Computed values

Q: What does HSE06 hybrid DFT give for TmZnSn2 (#129)?
A: The net magnetic moment is 0.28 μB per atom.